First-principles data

rhombohedral Sn2GeSi [#160], at 1.5 GPa
functional: PET-OMAD-S (machine-learned potential)
remark: without LO-TO splitting
highest zone-center phonon: 366 cm⁻¹

rhombohedral Hg2Zn3S3Se2 [#160]
functional: DFT-LDA
formation energy: -0.56 eV per atom